{"compound": "amorphous In-Ga-Zn oxide (In:Ga:Zn = 1:2:1)", "system": "Zn atom (bonded to 4 O; 2.31 Å from the defect) at interstitial H (charge +1; as a hydroxyl; nearest metals Zn at 2.3 Å, In at 2.4 Å, Ga at 2.6 Å, In at 2.6 Å and Ga at 2.8 Å)", "method": "r2SCAN", "remark": "not checked against measurements; a learned potential made the glass; without the cell's charged background, about 0.2 eV higher per unit of positive charge; with the core hole its sign may differ", "initial-state chemical shift of the Zn 1s binding energy from its mean in the defect-free film [eV]": -0.10, "change in the atom's initial-state Zn 1s binding energy on introducing the defect [eV]": 0.36}
{"compound": "amorphous multicomponent oxide with In, Ga and Zn cations in a mole ratio of 2:3:1", "system": "Zn atom (bonded to 3 O; to 4 O without the defect; 2.53 Å from the defect) at an O vacancy with one H 3.4 Å away (charge -1; as H on metal; the missing O was bonded to 2 In, 1 Ga and 1 Zn; the metals nearest to the vacant site are In at 1.5 Å, In at 1.8 Å, In at 2.6 Å, In at 2.8 Å and Ga at 3.4 Å)", "method": "r2SCAN", "remark": "not checked against measurements; a learned potential made the glass; metals trap two of the electrons, and in HSE06 such forms are almost never as stable as charge +1; without the cell's charged background, about 0.2 eV higher per unit of positive charge; with the core hole its sign may differ", "initial-state chemical shift of the Zn 1s binding energy from its mean in the defect-free film [eV]": 0.47, "change in the atom's initial-state Zn 1s binding energy on introducing the defect [eV]": 0.19}
{"compound": "a-GaZnO (Ga:Zn = 1:1)", "system": "Zn atom (bonded to 4 O; 3.23 Å from the defect) at interstitial H (charge +1; as a hydroxyl; nearest metals Ga at 2.4 Å, Zn at 2.6 Å, Zn at 2.9 Å, Ga at 3.2 Å and Zn at 3.2 Å)", "method": "r2SCAN", "remark": "not checked against measurements; a learned potential made the glass; includes a lasting rearrangement of the glass; without the cell's charged background, about 0.2 eV higher per unit of positive charge; with the core hole its sign may differ", "initial-state chemical shift of the Zn 1s binding energy from its mean in the defect-free film [eV]": 0.36, "change in the atom's initial-state Zn 1s binding energy on introducing the defect [eV]": -0.09}
{"compound": "amorphous In-Ga-Zn oxide (In:Ga:Zn = 3:2:1)", "system": "Zn atom (bonded to 4 O; 3.31 Å from the defect) at an O vacancy (charge 0; the missing O was bonded to 1 In, 2 Ga and 1 Zn; nearest metals In at 1.6 Å, Ga at 1.6 Å, Ga at 2.7 Å, Zn at 3.1 Å and Ga at 3.2 Å)", "method": "r2SCAN", "remark": "not checked against measurements; a learned potential made the glass; the structure isn't a minimum in HSE06; with the core hole its sign may differ", "initial-state chemical shift of the Zn 1s binding energy from its mean in the defect-free film [eV]": 0.10, "change in the atom's initial-state Zn 1s binding energy on introducing the defect [eV]": -0.11}
{"compound": "a-InZnO (In:Zn = 1:3)", "system": "Zn atom (bonded to 4 O; 2.46 Å from the defect) at interstitial H (charge +1; as a hydroxyl; nearest metals Zn at 2.3 Å, Zn at 2.5 Å, Zn at 2.5 Å, Zn at 2.5 Å and In at 2.6 Å)", "method": "r2SCAN", "remark": "not checked against measurements; a learned potential made the glass; without the cell's charged background, about 0.2 eV higher per unit of positive charge; with the core hole its sign may differ", "initial-state chemical shift of the Zn 1s binding energy from its mean in the defect-free film [eV]": 0.65, "change in the atom's initial-state Zn 1s binding energy on introducing the defect [eV]": 0.12}
{"compound": "amorphous multicomponent oxide with In, Ga and Zn cations in a mole ratio of 1:1:4", "system": "Zn atom (bonded to 5 O; 2.80 Å from the defect) at an O vacancy holding two H (charge +2; as one H on metal and a hydroxyl; the missing O was bonded to 2 In and 2 Zn; nearest metals In at 1.9 Å, Zn at 2.1 Å, Zn at 2.2 Å, Ga at 3.1 Å and In at 3.2 Å)", "method": "r2SCAN", "remark": "not checked against measurements; a learned potential made the glass; without the cell's charged background, about 0.2 eV higher per unit of positive charge; with the core hole its sign may differ", "initial-state chemical shift of the Zn 1s binding energy from its mean in the defect-free film [eV]": -0.09, "change in the atom's initial-state Zn 1s binding energy on introducing the defect [eV]": 0.48}
{"compound": "amorphous Ga-Zn oxide (Ga:Zn = 1:2)", "system": "Zn atom (bonded to 4 O; 3.29 Å from the defect) at an O vacancy (charge 0; the missing O was bonded to 4 Zn; nearest metals Zn at 1.5 Å, Zn at 1.6 Å, Zn at 1.9 Å, Zn at 2.2 Å and Zn at 3.1 Å)", "method": "r2SCAN", "remark": "not checked against measurements; a learned potential made the glass; with the core hole its sign may differ", "initial-state chemical shift of the Zn 1s binding energy from its mean in the defect-free film [eV]": -0.07, "change in the atom's initial-state Zn 1s binding energy on introducing the defect [eV]": 0.08}
{"compound": "amorphous In-Ga-Zn oxide (In:Ga:Zn = 2:1:1)", "system": "Zn atom (bonded to 4 O; 2.91 Å from the defect) at interstitial H (charge -1; as a hydroxyl; nearest metals Ga at 2.4 Å, In at 2.5 Å, Ga at 2.7 Å, Zn at 2.7 Å and In at 2.7 Å)", "method": "r2SCAN", "remark": "not checked against measurements; a learned potential made the glass; metals trap two of the electrons, and in HSE06 such forms are almost never as stable as charge +1; includes a lasting rearrangement of the glass; without the cell's charged background, about 0.2 eV higher per unit of positive charge; with the core hole its sign may differ", "initial-state chemical shift of the Zn 1s binding energy from its mean in the defect-free film [eV]": -0.09, "change in the atom's initial-state Zn 1s binding energy on introducing the defect [eV]": 0.07}
{"compound": "amorphous In-Ga-Zn oxide (In:Ga:Zn = 2:1:3)", "system": "Zn atom (neighbours O at 1.94, 1.97 and 2.03 Å; H at 1.67 Å; nearest metal Zn at 2.91 Å; 1.67 Å from the defect) at interstitial H (charge -1; as H on metal; nearest metals Zn at 1.7 Å, Ga at 1.8 Å, In at 2.6 Å, Ga at 3.0 Å and Zn at 3.0 Å)", "method": "r2SCAN", "remark": "not checked against measurements; a learned potential made the glass; usually not the lowest form at this charge; without the cell's charged background, about 0.2 eV higher per unit of positive charge; with the core hole its sign may differ", "initial-state chemical shift of the Zn 1s binding energy from its mean in the defect-free film [eV]": 0.34, "change in the atom's initial-state Zn 1s binding energy on introducing the defect [eV]": -0.13}
{"compound": "amorphous multicomponent oxide with In, Ga and Zn cations in a mole ratio of 1:3:6", "system": "Zn atom (neighbours O at 1.89, 1.96, 1.97 and 2.10 Å; nearest metal Zn at 2.88 Å), quenched, defect-free, sample ID 8", "method": "r2SCAN", "remark": "not checked against measurements; a learned potential made the glass", "initial-state chemical shift of the Zn 1s binding energy from its mean in the defect-free film [eV]": -0.53}
{"compound": "amorphous multicomponent oxide with In, Ga and Zn cations in a mole ratio of 4:1:1", "system": "Zn atom (bonded to 4 O; 2.02 Å from the defect) at an O vacancy holding one H (charge -1; as H on metal; the missing O was bonded to 2 In, 1 Ga and 1 Zn; nearest metals Zn at 2.0 Å, In at 2.2 Å, In at 2.3 Å, Ga at 2.5 Å and Ga at 3.3 Å)", "method": "r2SCAN", "remark": "not checked against measurements; a learned potential made the glass; it may ionize in a larger cell; metals trap two of the electrons, and in HSE06 such forms are almost never as stable as charge +1; without the cell's charged background, about 0.2 eV higher per unit of positive charge; with the core hole its sign may differ", "initial-state chemical shift of the Zn 1s binding energy from its mean in the defect-free film [eV]": 0.30, "change in the atom's initial-state Zn 1s binding energy on introducing the defect [eV]": -0.20}
{"compound": "low-density a-InGaZnO4 model with ρ = 5.24 g·cm⁻³", "system": "Zn atom (neighbours O at 1.84, 1.90, 2.04 and 2.16 Å; nearest metal In at 3.00 Å; 3.02 Å from the defect) at interstitial H (charge +1; as a hydroxyl; nearest metals Zn at 2.5 Å, In at 2.7 Å, Zn at 3.0 Å, Zn at 3.1 Å and Ga at 3.4 Å)", "method": "r2SCAN", "remark": "not checked against measurements; a learned potential made the glass; includes a lasting rearrangement of the glass; without the cell's charged background, about 0.2 eV higher per unit of positive charge; with the core hole its sign may differ", "initial-state chemical shift of the Zn 1s binding energy from its mean in the defect-free film [eV]": -0.14, "change in the atom's initial-state Zn 1s binding energy on introducing the defect [eV]": 0.73}
{"compound": "a-GaZnO (Ga:Zn = 1:5)", "system": "Zn atom (bonded to 4 O; 3.56 Å from the defect) at interstitial H (charge +1; as a hydroxyl; nearest metals Zn at 2.3 Å, Zn at 2.4 Å, Zn at 2.4 Å, Ga at 2.6 Å and Zn at 3.1 Å)", "method": "r2SCAN", "remark": "not checked against measurements; a learned potential made the glass; includes a lasting rearrangement of the glass; without the cell's charged background, about 0.2 eV higher per unit of positive charge; with the core hole its sign may differ", "initial-state chemical shift of the Zn 1s binding energy from its mean in the defect-free film [eV]": -0.04, "change in the atom's initial-state Zn 1s binding energy on introducing the defect [eV]": 0.32}
{"compound": "a-GaZnO (Ga:Zn = 2:1)", "system": "Zn atom (bonded to 4 O; 2.09 Å from the defect) at an O vacancy with one H 3.5 Å away (charge -1; as H on metal; the missing O was bonded to 2 Ga and 1 Zn; the metals nearest to the vacant site are Ga at 1.3 Å, Ga at 1.8 Å, Zn at 2.1 Å, Ga at 3.2 Å and Ga at 3.5 Å)", "method": "r2SCAN", "remark": "not checked against measurements; a learned potential made the glass; metals trap two of the electrons; without the cell's charged background, about 0.2 eV higher per unit of positive charge; with the core hole its sign may differ", "initial-state chemical shift of the Zn 1s binding energy from its mean in the defect-free film [eV]": -0.53, "change in the atom's initial-state Zn 1s binding energy on introducing the defect [eV]": -0.53}
{"compound": "amorphous In-Ga-Zn oxide (In:Ga:Zn = 1:1:2)", "system": "Zn atom (bonded to 4 O; 3.49 Å from the defect) at an O vacancy holding one H (charge +1; as H on metal; the missing O was bonded to 2 In and 2 Zn; nearest metals Zn at 1.7 Å, In at 2.2 Å, In at 2.5 Å, Zn at 2.7 Å and Ga at 3.2 Å)", "method": "r2SCAN", "remark": "not checked against measurements; a learned potential made the glass; without the cell's charged background, about 0.2 eV higher per unit of positive charge; with the core hole its sign may differ", "initial-state chemical shift of the Zn 1s binding energy from its mean in the defect-free film [eV]": -0.47, "change in the atom's initial-state Zn 1s binding energy on introducing the defect [eV]": 0.08}
{"compound": "amorphous In-Zn oxide (In:Zn = 1:2)", "system": "Zn atom (neighbours O at 1.96, 2.02, 2.02 and 2.07 Å; nearest metal Zn at 3.17 Å; 2.24 Å from the defect) at interstitial H (charge +1; as a hydroxyl; nearest metals Zn at 2.2 Å, Zn at 2.5 Å, In at 2.6 Å, In at 2.6 Å and In at 2.8 Å)", "method": "r2SCAN", "remark": "not checked against measurements; a learned potential made the glass; without the cell's charged background, about 0.2 eV higher per unit of positive charge; with the core hole its sign may differ", "initial-state chemical shift of the Zn 1s binding energy from its mean in the defect-free film [eV]": 0.15, "change in the atom's initial-state Zn 1s binding energy on introducing the defect [eV]": 0.47}
{"compound": "amorphous In-Zn oxide (In:Zn = 1:5)", "system": "Zn atom (bonded to 3 O and 1 H; to 4 O without the defect; 1.89 Å from the defect) at an O vacancy holding two H (charge +2; as one H on metal and a hydroxyl; the missing O was bonded to 4 Zn; nearest metals Zn at 1.7 Å, Zn at 2.0 Å, Zn at 2.2 Å, Zn at 2.6 Å and In at 3.1 Å)", "method": "r2SCAN", "remark": "not checked against measurements; a learned potential made the glass; includes a lasting rearrangement of the glass; without the cell's charged background, about 0.2 eV higher per unit of positive charge; with the core hole its sign may differ", "initial-state chemical shift of the Zn 1s binding energy from its mean in the defect-free film [eV]": 0.76, "change in the atom's initial-state Zn 1s binding energy on introducing the defect [eV]": 0.72}
{"compound": "amorphous In-Zn oxide (In:Zn = 2:1)", "system": "Zn atom (bonded to 4 O; 2.97 Å from the defect) at an O vacancy holding two H (charge 0; as two H on metals; the missing O was bonded to 1 In and 2 Zn; nearest metals Zn at 2.0 Å, In at 2.1 Å, Zn at 2.3 Å, In at 3.4 Å and In at 3.4 Å)", "method": "r2SCAN", "remark": "not checked against measurements; a learned potential made the glass; with the core hole its sign may differ", "initial-state chemical shift of the Zn 1s binding energy from its mean in the defect-free film [eV]": -0.26, "change in the atom's initial-state Zn 1s binding energy on introducing the defect [eV]": 0.04}
{"compound": "amorphous multicomponent oxide with In, Ga and Zn cations in a mole ratio of 1:4:1", "system": "Zn atom (bonded to 4 O; 3.00 Å from the defect) at an O vacancy with one H 3.1 Å away (charge -1; as H on metal; the missing O was bonded to 3 Ga; the metals nearest to the vacant site are Ga at 1.6 Å, Ga at 2.3 Å, Ga at 2.6 Å, Ga at 3.0 Å and Zn at 3.2 Å)", "method": "r2SCAN", "remark": "not checked against measurements; a learned potential made the glass; it may ionize in a larger cell; metals trap two of the electrons, and in HSE06 such forms are almost never as stable as charge +1; includes a lasting rearrangement of the glass; without the cell's charged background, about 0.2 eV higher per unit of positive charge; with the core hole its sign may differ", "initial-state chemical shift of the Zn 1s binding energy from its mean in the defect-free film [eV]": -0.06, "change in the atom's initial-state Zn 1s binding energy on introducing the defect [eV]": 0.19}
{"compound": "amorphous multicomponent oxide with In, Ga and Zn cations in a mole ratio of 1:3:2", "system": "Zn atom (bonded to 3 O and 1 H; to 3 O without the defect; 2.00 Å from the defect) at interstitial H (charge -1; as H on metal; nearest metals Zn at 1.8 Å, In at 2.0 Å, Zn at 2.0 Å, Ga at 3.1 Å and Zn at 3.6 Å)", "method": "r2SCAN", "remark": "not checked against measurements; a learned potential made the glass; usually not the lowest form at this charge; includes a lasting rearrangement of the glass; without the cell's charged background, about 0.2 eV higher per unit of positive charge; with the core hole its sign may differ", "initial-state chemical shift of the Zn 1s binding energy from its mean in the defect-free film [eV]": 0.68, "change in the atom's initial-state Zn 1s binding energy on introducing the defect [eV]": -0.09}
{"compound": "a-InZnO (In:Zn = 1:1)", "system": "Zn atom (bonded to 4 O; 3.05 Å from the defect) at an O vacancy holding one H (charge +1; as H on metal; the missing O was bonded to 2 In and 2 Zn; nearest metals Zn at 1.9 Å, In at 2.1 Å, In at 2.2 Å, Zn at 2.3 Å and Zn at 3.0 Å)", "method": "r2SCAN", "remark": "not checked against measurements; a learned potential made the glass; without the cell's charged background, about 0.2 eV higher per unit of positive charge; with the core hole its sign may differ", "initial-state chemical shift of the Zn 1s binding energy from its mean in the defect-free film [eV]": 0.15, "change in the atom's initial-state Zn 1s binding energy on introducing the defect [eV]": -0.09}
{"compound": "amorphous In-Ga-Zn oxide (In:Ga:Zn = 3:1:1)", "system": "Zn atom (bonded to 4 O; 2.89 Å from the defect) at an O vacancy holding one H (charge +1; as H on metal; the missing O was bonded to 3 In and 1 Zn; nearest metals In at 2.1 Å, In at 2.2 Å, Zn at 2.6 Å, In at 2.7 Å and Zn at 2.9 Å)", "method": "r2SCAN", "remark": "not checked against measurements; a learned potential made the glass; without the cell's charged background, about 0.2 eV higher per unit of positive charge; with the core hole its sign may differ", "initial-state chemical shift of the Zn 1s binding energy from its mean in the defect-free film [eV]": 0.15, "change in the atom's initial-state Zn 1s binding energy on introducing the defect [eV]": 0.01}